Simulation summary

At the HSE level, magnesium niobium oxide (Mg$_{4}$Nb$_{2}$O$_{9}$) (P3) shows a density of 4.354 g/cm³, a mean distance to the nearest neighbour of 1.953 Å, a lattice constant a of 5.151 Å and a lattice constant c of 14.17 Å.